Computed values

We ran r2SCAN on tetragonal Al1 Co1 Ru1 Ta1 (P4mm) and found that its E_form is -0.48 eV atom⁻¹.